Calculated properties

| crystal | case | functional | remark | formation energy relative to 0.25 perovskite SrTiO₃ + 0.75 perovskite SrHfO₃ [meV per formula unit] |
|---|---|---|---|---|
| perovskite superlattice with SrTiO₃ and SrHfO₃ layered parallel to the (001) plane | repeating sequence of 1 then 3 cation planes, unstressed cell | HSE06 on r²SCAN+rVV10 geometries | not checked against measurements | 39.4 |